DFT results

When RbLiZrSe3 (P21/m) is calculated with r²SCAN+rVV10, the electron density-of-states effective mass is 2.3 m_0, the N$_c$ at 300 K is 8.8e+19 cm^-3, the splitting between the lowest and second-lowest conduction bands is 0.22 eV, the valence-band hole effective mass is 0.90 m_0, the m$_h$* (DOS) is 3.7 m_0 and the effective valence band density of states (300 K) is 1.8e+20 cm^-3.

When C16H13ClOS (Cc) is calculated with r²SCAN+rVV10, the K/μ is 2.66, the longitudinal speed of sound is 3.52 km s⁻¹, the transverse wave speed c$_T$ is 1.76 km s⁻¹, the Debye sound velocity v$_D$ is 1.98 km s⁻¹, the characteristic Debye temperature Θ is 272 K and the minimum phonon thermal conductivity is 0.83 W m-1 K-1.

We ran HSE06 on CaMg2I6 (C2/m) and found that its calculated minimum direct energy gap is 4.47 eV, its calculated band gap in the presence of spin-orbit coupling is 4.12 eV and its calculated smallest direct gap including spin–orbit coupling (SOC) is 4.12 eV.

We ran HSE06 on (H$_3$O)TcO$_4$ (P1, triclinic) and found that its calculated E$_g$ is 4.64 eV.

We ran r2SCAN on intermetallic Cu$_5$Ga (R32, rhombohedral) and found that its CIE L* is 89, its CIELAB a* is 3, its CIELAB yellow-blue coordinate b* is 12 and its chroma in the CIE L*a*b* colour space is 12.

We ran r2SCAN on intermetallic Ca$_4$GaSn$_3$ (Pmm2, orthorhombic) (remark: metallic, and in good metals electrons carry most of the heat) and found that its K/μ is 1.45, its longitudinal speed of sound is 4.41 km s⁻¹, its transverse wave speed c$_T$ is 2.64 km s⁻¹, its Debye sound velocity v$_D$ is 2.93 km s⁻¹, its characteristic Debye temperature Θ is 282 K and its minimum phonon thermal conductivity is 0.57 W m-1 K-1.

We ran r²SCAN shifted to the HSE06 gap + SOC on Bi$_{14}$MoO$_{24}$ (bismuth molybdenum oxide) (P1, triclinic) and found that its direct absorption edge (α = 1 μm⁻¹) is 3.61 eV, its calculated onset energy in excess of the band gap E$_g$ is 0.13 eV, its direct absorption edge (α = 10 μm⁻¹) is 3.89 eV, its absorption coefficient at 589 nm from direct transitions is 0.00 per μm and its maximum theoretical PV efficiency for a 0.5-micrometer-thick absorber (direct absorption only) is 0.9 %.

We ran r2SCAN on Hf$_4$Ni$_3$P$_8$ (hafnium nickel phosphide) (P$\bar{4}$m2, tetragonal) and found that its optical dielectric constant (real part, 633 nm) is -1.2 and its imaginary dielectric function ε$_2$(633 nm) is 19.

We ran r2SCAN on La2ScPt4Al3 (P-4m2) and found that its D(E$_F$) with spin-orbit interaction is 0.68 per eV per atom and its E$_{coh}$ (SOC) is 5.47 eV/atom.

When V$_2$IrGe (vanadium iridium germanide) (P2$_1$/m, monoclinic) is calculated with r2SCAN, the mean atomic volume is 13.8 Å^3/atom.

We ran r²SCAN+U+rVV10 on Tl6MnI8 (P-31m) and found that its Mn magnetic moment is 4.64 μ_B.

We ran HSE06 on K3NdAs2S8 (C2/c, monoclinic) (remark: 4f levels left out) and found that its calculated minimum direct energy gap is 2.91 eV.